DFT results

NbO5As (P4/n) was studied in r²SCAN, where its electronic part of the relative permittivity at the r²SCAN level equals 4.07.